crystal  space group  case  theory  calculated E_gap [eV]
orthorhombic YAu3  #59  -  DFT-HSE06  0.0
orthorhombic TaNbW2Co12  #42  -  DFT-r2SCAN  0.0
CsThS2F  P21/m  (010) surface, 8.4 Å film  HSE12  3.7
orthorhombic Pd2Se3  #63  2D sheet, 2L  HSE06+D3  1.2